| crystal | symmetry | case | theory | net spin moment [μ_B/atom] |
|---|---|---|---|---|
| VIr2 | I41/amd | (101) surface, 7.4 Å film | DFT (PBEsol) | 0.00 |